## amorphous Al2O3 with 7.2 OH per nm², surface Al atom (bonded to 4 O, and to O of the adsorbate; 1.8 Å below the adsorbate-free surface's top heavy atom) beside intact adsorbed Hf(OiPr)4, coverage 0.45 per nm²
r2SCAN+rVV10 results
remark: one small patch, and a learned potential made the glass; the surface is metastable, as it has a lower form
distance from Al to its nearest bonded O neighbour: 1.82 Å
length of the longest aluminum–oxygen bond: 1.94 Å
bond length between surface Al and adsorbate O: 1.84 Å